Formula  Symmetry  System  Theory  Result
LaLuO3  Pnma  uniaxial strain ∥ [010]: +1.5%  PBE  energy relative to the unstrained cell 1.425 meV/atom; uniaxial stress, positive in tension 2.200 GPa
GaAlO3  R32  (11-20) in-plane biaxial strain of -2.4%  MACE-MPA-0 (machine-learned potential)  energy relative to the unstrained cell 14.39 meV/atom; mean in-plane stress, positive in tension -10.66 GPa
Li3PS4  I-42m  uniaxial strain ∥ [110]: +1%  RPBE+D3  energy relative to the unstrained cell 0.103 meV/atom; uniaxial stress, positive in tension 0.212 GPa
TaW  Cmmm  +2% uniaxial strain along [010]  SevenNet-0 (machine-learned potential)  energy relative to the unstrained cell 3.178 meV/atom; uniaxial stress, positive in tension 2.966 GPa
WGeSi  Pm  (001) in-plane biaxial strain of +1%  PET-OMAD-S (machine-learned potential)  energy relative to the unstrained cell 3.948 meV/atom; mean in-plane stress, positive in tension 4.440 GPa
orthorhombic ZnGeN2  Pna21  (001) plane strained biaxially by +3%, remaining dimensions unchanged  PBEsol  energy relative to the unstrained cell 24.41 meV/atom
Mg2CdZn3O6  Pmmm  -0.8% biaxial strain in the (001) plane  PBEsol  energy relative to the unstrained cell 1.381 meV/atom; mean in-plane stress, positive in tension -2.477 GPa
HfMo2N3  P-6m2  -1.5% biaxial strain in the (10-10) plane  PET-OMat-S (machine-learned potential)  energy relative to the unstrained cell 8.374 meV/atom; mean in-plane stress, positive in tension -8.526 GPa
Ba2LaNbO6  C2/m  (010) in-plane biaxial strain of +0.75%  PET-OMat-S (machine-learned potential)  energy relative to the unstrained cell 1.209 meV/atom; mean in-plane stress, positive in tension 1.520 GPa
SnSi4C5  P3m1  +2% strain along the [0001] axis, no transverse cell relaxation  MACE-MPA-0 (machine-learned potential)  energy relative to the unstrained cell 6.127 meV/atom; uniaxial stress, positive in tension 8.249 GPa
AsNbO4  Pna21  +0.8% uniaxial strain along [001]  PBEsol  energy relative to the unstrained cell 0.345 meV/atom; uniaxial stress, positive in tension 1.219 GPa
2H-SiC  P63mc  (0001) in-plane biaxial strain of +1.5%  GFN1-xTB (tight binding)  energy relative to the unstrained cell 7.574 meV/atom; mean in-plane stress, positive in tension 6.971 GPa
CdMgGa4O8  F-43m  (001) in-plane biaxial strain of -2%  PBEsol  energy relative to the unstrained cell 5.132 meV/atom; mean in-plane stress, positive in tension -3.652 GPa
Nb2CuCo  P4/mmm  uniaxial strain ∥ [110]: -1%  MACE-MPA-0 (machine-learned potential)  energy relative to the unstrained cell 0.373 meV/atom; uniaxial stress, positive in tension -0.798 GPa
WMoNi2  Pmm2  +0.8% biaxial strain in the (100) plane  PET-OMat-S (machine-learned potential)  energy relative to the unstrained cell 1.962 meV/atom; mean in-plane stress, positive in tension 3.046 GPa
Cu2O  Pn-3m  +1.5% biaxial strain in the (001) plane, other dimensions held  PET-OMat-S (machine-learned potential)  energy relative to the unstrained cell 3.675 meV/atom; mean in-plane stress, positive in tension 3.010 GPa
Pt3NiGe2Si2  Pm  +1.5% shear strain between [010] and [100]  SevenNet-0 (machine-learned potential)  energy relative to the unstrained cell 0.318 meV/atom; shear stress 0.441 GPa
BaPdZnAs2  C2/m  +2.4% biaxial strain in the (001) plane  PET-OMAD-S (machine-learned potential)  energy relative to the unstrained cell 7.988 meV/atom; mean in-plane stress, positive in tension 2.388 GPa
CdI2-type HfS2  -  (0001) in-plane biaxial strain of +3%  optB88-vdW  energy relative to the unstrained cell 20.01 meV/atom; mean in-plane stress, positive in tension 4.581 GPa
Pt2NCl  P-4m2  (001) in-plane biaxial strain of +1.6%  PBE  energy relative to the unstrained cell 3.127 meV/atom; mean in-plane stress, positive in tension 2.091 GPa
alpha-quartz GeO2  P3221  (11-20) in-plane biaxial strain of -0.75%  CHGNet 0.3.0 (machine-learned potential)  energy relative to the unstrained cell 0.326 meV/atom; mean in-plane stress, positive in tension -0.476 GPa
Ni3B  Pnma  uniaxial strain ∥ [010]: +2.4%  PET-OMat-S (machine-learned potential)  energy relative to the unstrained cell 3.083 meV/atom; uniaxial stress, positive in tension 4.275 GPa
CaMnO2  C2/m  (001) in-plane biaxial strain of -2.4%  rigid-ion Morse (force field)  energy relative to the unstrained cell 9.691 meV/atom; mean in-plane stress, positive in tension -5.444 GPa
Fe2Ni  C2/m  (001) in-plane biaxial strain of -0.5%  MACE-MPA-0 (machine-learned potential)  energy relative to the unstrained cell 0.283 meV/atom; mean in-plane stress, positive in tension -0.794 GPa